* ScHf$_2$Pt$_2$ in P4/mbm: r2SCAN unit cell dimension a 7.570 Å, cell parameter along the c axis 3.401 Å
* Rh$_3$NiGa$_2$ in P$\bar{3}$m1: PBEsol cell volume per atom 13.0 Å³ per atom
* CuC$_2$NH$_2$Br in P$\bar{1}$, ultrathin sheet, layer number N = 1: HSE06+D3 ionisation energy 5.25 eV
* CuIn$_2$S$_2$Se$_2$ in C2: LDA density of states within about 0.4 eV of the Fermi energy 0.633 states/eV per atom